DFT results

According to r²SCAN, Cu2Ni(110) surface (space group Fm-3m) (7.5 Å thin film) has an E_surf of 1.5 J m⁻².

According to PET-MAD-S 1.6 (machine-learned potential), omega-titanium(11-20) surface (11.4 Å thin film) has an E_surf of 2.3 J m⁻². Experiment gives Ti (phase not stated) a mean surface energy of 1.69 J/m² (solid-vapor, at the melting point).